Sr-Pt-Ag compound Sr6Pt2Ag (P-31m, #162) by r²SCAN => Sr–Pt nearest-neighbor distance 3.00 angstrom, Sr–Ag nearest-neighbor distance 3.24 angstrom
TiSe5 (titanium selenide) (Cmcm, #63) by r2SCAN+rVV10 => single-crystal elastic constant C11 131 GPa, single-crystal elastic constant C12 6.0 GPa, single-crystal elastic constant C13 31.6 GPa, single-crystal elastic constant C22 35.8 GPa, single-crystal elastic constant C23 5.7 GPa, single-crystal elastic constant C33 90.3 GPa